Calculated properties

* CeAs [Fm-3m]: r2SCAN+rVV10 (remark: metallic, and in good metals electrons carry most of the heat) bulk/shear modulus ratio 1.34, longitudinal sound velocity 4.44 km/s, speed of sound (transverse waves) 2.71 km/s, average sound velocity 3.00 km/s, Debye temperature TD 295 K, minimum lattice thermal conductivity 0.60 W/(m K)
* tetragonal LaPtGa₃ [#119]: DFT (r2SCAN) CIELAB lightness 78, CIELAB a* -3, CIE b* 1, colour coordinate C* (CIELAB) 3
* ScZrSe3 [P-6c2]: DFT (r2SCAN) cell volume per atom 24 A^3/atom
* tetragonal Nb₅W₃ [#123]: DFT (r2SCAN) enthalpy of formation 0.0 eV per atom
* hexagonal ThCd₂ [#191]: DFT (r2SCAN) interband ε2 at 3 eV 8.6, interband ε2 at 5 eV 5.7
* hexagonal AgCm₃SnS₇ [#173]: DFT (r2SCAN) calculated fundamental gap including spin–orbit effects 1.91 eV
* Sc3C2Sb [P63/mmc]: DFT (r2SCAN) total spin moment (SOC included) 0.10 μB per formula unit
* monoclinic ZrVO₄ [#14]: r2SCAN+U magnetic moment per atom 0.0 Bohr magnetons per atom
* orthorhombic BaCu₅P₃ [#63]: DFT (r2SCAN) CIELAB lightness 68, CIELAB a* -2, CIE b* -5, colour coordinate C* (CIELAB) 5
* cubic Rb₂NaLuI₆ [#225]: r2SCAN+rVV10 average Bader volume per Rb atom 35.2 Å³, average Bader volume per Na atom 9.2 Å³, average Bader volume per Lu atom 14.9 Å³, average Bader volume per I atom 55.2 Å³
* orthorhombic Mg₂Ir₂In [#71]: DFT (r2SCAN) CIELAB lightness 77, CIELAB a* 0.00, CIE b* 6, colour coordinate C* (CIELAB) 6
* monoclinic Hg₂TcCl₈ [#12]: r2SCAN+rVV10 electron effective mass along b 8.2 m0, conduction-band effective mass at 12° from the c axis 24 m0
* orthorhombic Bi₂NiRuO₈ [#65]: r2SCAN+U maximum spin moment within an atomic sphere 1.65 Bohr magnetons
* monoclinic BaCo₂(PO₄)₂ [#14]: r2SCAN+U average Bader volume per Ba atom 25.2 Å³, average Bader volume per Co atom 11.1 Å³, average Bader volume per P atom 2.8 Å³, average Bader volume per O atom 16.2 Å³
* orthorhombic WCo₂Rh [#40]: DFT (r2SCAN) enthalpy of formation 0.0 eV per atom
* tetragonal Pr₃Cu₂CmO₈ [#99]: hybrid DFT (HSE06) (remark: 4f levels left out) calculated electronic band gap 1.4 eV